r²SCAN gives LiBa2RuO6 (#225) (remark: doubtful) an EPC constant λ of 0.227 and an electronic MFP λe (T = 300 K) of 4.829 nm.